Computed values

ordered Hf0.5Ti0.5Se2 in P-3m1, Zr_Ti defect, sublattice concentration 1/4
functional: MACE-MPA-0 (machine-learned potential)
remark: doubtful: it includes the strain energy of another functional's geometry
substitutional energy: -0.72 eV

WMoSe4 in Pmma, sheet, 1 layer
functional: PBE+D3(BJ)
electron affinity: 3.66 eV

AgAu11In2Sn2 in I4/mmm
functional: PET-MAD-S 1.6 (machine-learned potential)
remark: doubtful: the cell and its end members may not have kept one structure
mixing enthalpy with respect to P4/mmm Ag6InSn and P4/mmm Au6InSn: -6.309 meV/atom

NZr in P6_3/mmc, neutral V_Zr defect, simulation box of 36 atoms
functional: DFT (PBE)
D(E) averaged from about 0.4 eV below to about 0.4 eV above EF: 0.276 states/eV per atom

HfSi2 in Fddd
functional: DFT (PBE)
D(E) averaged from about 0.4 eV below to about 0.4 eV above EF: 0.315 states/eV per atom

fluorite CdF2 in Fm-3m, (111) surface, 19.0 Å film
functional: DFT (PBE)
electron affinity: 5.25 eV
experiment: CdF2 (fluorite, Fm-3m): electron affinity = 4 eV (single crystal, photoemission yield)

C3SiTi2W2 in P-3m1, Nb_W defect (3-fold site), 25% Nb doping
functional: DFT (r2SCAN)
D(E) averaged from about 0.4 eV below to about 0.4 eV above EF: 0.365 states/eV per atom

Ti6C5N in C2/m, (010) surface, 13.5 Å film
functional: DFT (LDA)
calculated VBM–CBM gap: 0.00 eV

Lu2Si4TaNbO16 in P-4m2
functional: DFT (r2SCAN)
remark: doubtful: it includes the strain energy of another functional's geometry
formation energy from the elements: -3.25 eV/atom

ordered ZnS0.5Se0.5 in R3m, (11-20) surface plane, 5.8 Å thick film
functional: HSE06@PBE
electron affinity: 3.40 eV

O4TaTi in P2_1/c
functional: SevenNet-0 (machine-learned potential)
isotropic shear modulus μ (Hill approximation): 74.06 GPa
polycrystalline Young's modulus (Hill): 197.5 GPa
highest Γ-point phonon frequency of the simulation cell: 671.7 cm^-1
Poisson's ratio νH in the Hill approximation: 0.333
polycrystalline longitudinal elastic wave velocity vl: 6.495 km s⁻¹
S-wave velocity of the polycrystalline material: 3.248 km s⁻¹

ordered Mg0.25Zn0.75SiN2 in P1
functional: MACE-MPA-0 (machine-learned potential)
S-wave velocity of the polycrystalline material: 5.018 km s⁻¹
θD from the mean sound velocity: 753.1 K

InLi5Tl in R3m, (11-20) surface plane, 9.1 Å thick film
functional: DFT (LDA)
E_surf: 0.74 J/m2

MoNiPt in Imm2, neutral Mo_Ni defect, supercell size: 27 atoms, reference: pure elements
functional: SevenNet-0 (machine-learned potential)
energy of formation: 0.52 eV

CeS in Fm-3m, (110) surface plane, 9.9 Å thick film
functional: DFT (PBEsol)
average distance from each atom to its closest neighbor: 2.760 angstrom
extent of the slab's atomic coordinates along the surface normal: 8.060 angstrom
shortest nearest-neighbor distance: 2.699 angstrom

ordered SrZr0.5Ti0.5O3 in P4/mmm
functional: optB88-vdW+U
calculated VBM–CBM gap: 2.74 eV